formula	method	ΔE (vs. P31m phase) [meV atom⁻¹]
insizwaite (platinum dibismuthide)	PET-MAD-S 1.6 (machine-learned potential)	-55.79